DFT results

compound & symmetry & case & theory & remark & γ$_{surf}$ [J m-2] & expt. \\
\hline
elemental manganese(110) surface & #225 & film thickness 5.0 Å & WC & doubtful: it includes the strain energy of another functional's geometry & 3.4 & - \\
zircon-type calcium chromate(VI) & - & (110) surface, film thickness 7.8 Å & WC & doubtful & 0.5 & - \\
Li$_{3}$LaCSe(11$\bar{2}$0) surface & #156 & film thickness 10.1 Å & r²SCAN & doubtful: it includes the strain energy of another functional's geometry & 0.7 & - \\
hexagonal close-packed platinum(10$\bar{1}$0) surface & - & film thickness 7.2 Å & PBEsol & doubtful: it includes the strain energy of another functional's geometry & 1.6 & Pt (Fm-3m): mean surface energy = 2.28 J/m² (polycrystal) \\
wurtzite gallium mononitride(10$\bar{1}$0) surface & - & film thickness 11.2 Å & CHGNet 0.3.0 (machine-learned potential) & - & 1.0 & - \\
MgZnO2 & P3m1 & (11-20) surface, 9.8 Å film & SevenNet-0 (machine-learned potential) & - & 1.1 & - \\
Sn$_{4}$Ge$_{3}$(001) surface & #12 & film thickness 12.1 Å & SCAN & doubtful: it includes the strain energy of another functional's geometry & 0.3 & - \\
TlIn(11$\bar{2}$0) surface & #166 & film thickness 10.4 Å & PBE & - & 0.3 & - \\
HfSi$_{4}$C$_{5}$(100) surface & #82 & film thickness 7.1 Å & LDA & doubtful: it includes the strain energy of another functional's geometry & 3.8 & - \\
platinum digermanide(010) surface & #58 & film thickness 6.2 Å & PET-OMat-S (machine-learned potential) & - & 0.9 & - \\
ordered CdS$_{0.5}$Se$_{0.5}$(11$\bar{2}$0) surface & #156 & film thickness 6.3 Å & PET-OMat-S (machine-learned potential) & - & 0.3 & - \\
MgRuN$_{2}$(11$\bar{2}$0) surface & #160 & film thickness 6.5 Å & SevenNet-l3i5 (machine-learned potential) & - & 0.6 & - \\